r2SCAN meta-GGA gives Ga₂Cu₂Te₃S (201̄) (No. 5) a surface energy per unit area of 0.4 J/m2.